Compound  Case  Functional  Remark  Normal kinetic energy of the departing fragment at 410.27 fs [eV]  Normal kinetic energy of the departing fragment at 452.27 fs [eV]  Normal kinetic energy of the departing fragment at 506.12 fs [eV]
amorphous HfO₂ after 2.5 per nm² O-to-2 Cl replacements on the bare surface  recoil ejection of HfCl from the surface, Hf at z_top − 3.63 Å (z_top = highest atom), HfCl kicked as one unit along the outward normal with its shared ligands, bonded to the surface via 3 Hf-O, 3 Hf-Cl and 1 Cl-Hf, A = 1.19 nm², T = 0 K, 19.79 eV recoil, single trajectory, fragment = kicked atoms + ligands that went with them − any that came off  r²SCAN molecular dynamics  may be off, as the trajectory didn't conserve energy well; a learned potential made the glass  1.51  1.25  0.92